Computed values

With PBE0-D3(BJ)/SMD//B3LYP-D4, we obtain for neutral Ge–Si bond hydrolysis in GeH2(SiH3)–SiH3 (SiGe cluster model) in water (pure water, 4 explicit water molecules added, direct reaction, no adduct formed) (remark: this method missed its lab check; the change with temperature is unreliable; a structure keeps a stray imaginary mode; ωB97M-V's barriers for Ge and SiGe are far above those from measured etch rates) a lg(k/s⁻¹) per bond from Eyring theory in pure H2O at 80 °C of -17.6 and a lg(k/s⁻¹) per bond from Eyring theory in pure H2O at 160 °C of -13.3.
With r2SCAN-D4/SMD//B3LYP-D4, we obtain for the wet hydrolysis step breaking the Si–C bond of Si(OH)3–CH2F, a low-k film cluster model with or without prior plasma exposure (associative pathway in pure water, 3 extra explicit H2O) (remark: this method missed its lab check; the change with temperature is unreliable) a lg(k/s⁻¹) per bond from Eyring theory in pure H2O at 80 °C of -12.9 and a lg(k/s⁻¹) per bond from Eyring theory in pure H2O at 160 °C of -9.9.
With ωB97M-V/SMD//B3LYP-D4, we obtain for the hydrolytic splitting of the SiF3-OB(OH)2 cluster (borosilicate glass model) at its Si-O linkage by H3O⁺ in acidic aqueous solution (3 additional explicit H₂O, etchant at 1 mol L⁻¹, associative reaction path) (remark: this method missed its lab check; the change with temperature is unreliable; probably too high, as the hydronium must stay beside the bond) a log10(k_Eyring/s⁻¹) per bond at 80 °C with 1 mol/L etchant of 2.4 and a log10(k_Eyring/s⁻¹) per bond at 160 °C with 1 mol/L etchant of 2.2.
Calculations on the aqueous cleavage of the Si-H bond of Si(OH)-H on an edge of a ten-atom cage cut from silicon and capped with H, as on a (100) face (a cluster model of silicon) by OH⁻ with N(CH3)4⁺ (3 more waters included explicitly, 1 mol dm⁻³ etchant with its components already associated, proceeds associatively) with LC-ωPBE-D3(BJ)/SMD//B3LYP-D4 (remark: this method missed its lab check; the change with temperature is unreliable) yield a log10 of the Eyring rate constant per bond (s⁻¹) at 80 °C and 1 M preassociated etchant of 5.4.